DFT results

With r2SCAN+rVV10, we obtain for a Nb_Si× center in NbNi2Si2 (I4/mmm, tetragonal) (25-atom host supercell, chemical potentials taken from the elemental phases) a defect formation energy of 3.8 eV. With HSE06+D3(BJ), we obtain for ordered VSe1.75S0.25 (P3m1, trigonal) a density of states within about 0.4 eV of the Fermi level of 0.302 states/eV per atom, a spin polarisation near the Fermi level of 44.38 % and a largest spin moment on one atom of 1.516 μB. With BEEF-vdW, we obtain for a Sn_S center in Cu3AsS4 (P-43m, cubic) (1-in-16 replacement) a density of states within about 0.4 eV of the Fermi level of 0.338 states/eV per atom. With hybrid DFT (HSE06), we obtain for In3Al3As4Sb2 (C222, orthorhombic) a calculated widest gap near the Fermi level of 1.220 eV and a calculated gap between filled and empty levels of 1.220 eV. With revTPSS, we obtain for Sn3Ge4C (R3m, rhombohedral) a volume of 24 Å³ per atom. With DFT (r2SCAN), we obtain for a CsNa2F3(0 1 0) slab (Immm, orthorhombic) (slab thickness = 11.4 Å) an ionization potential of 6.4 eV. With DFT (r2SCAN), we obtain for Lu3TeSe2H3 (R32, rhombohedral) a calculated band gap of 1.9 eV. With DFT-PBEsol, we obtain for Cd substituting for Mg in SrMgAl4 (P-3m1) (1 in 9) (remark: doubtful) a density of states within about 0.4 eV of the Fermi level of 0.491 states/eV per atom. Calculations on a v_Zr× center (15-fold site) in Zr3AlO (Cmcm, orthorhombic) (30-atom supercell) with DFT-PBEsol yield a density of states within about 0.4 eV of the Fermi level of 0.663 states/eV per atom. With DFT (r2SCAN), we obtain for a Hf_Cd center in Ag2CdSiS4 (Pmn21, orthorhombic) (1-in-4 replacement) a lattice constant a of 7.717 Å, a lattice constant b of 7.000 Å, a lattice constant c of 6.602 Å, a mean distance from the doped site to its 4 nearest neighbours of 2.454 Å and a change in volume per atom of 0.199 %. Calculations on a Bi_Te center in Sr2OTe (P4/nmm, tetragonal) (1-in-8 replacement) with DFT (r2SCAN) yield a lattice constant a of 4.804 Å, a lattice constant c of 9.502 Å, a mean distance from the doped site to its 14 nearest neighbours of 3.704 Å and a change in volume per atom of 0.591 %. With DFT (LDA), we obtain for a v_In× center in ordered In0.25Al0.75P (Cm, monoclinic) (48-atom supercell) (remark: doubtful: the moment doesn't fit the electron count, so bands are partly filled on this k-mesh) a net spin moment of the cell of 1.749 μB and a largest spin moment on one atom of 0.210 μB.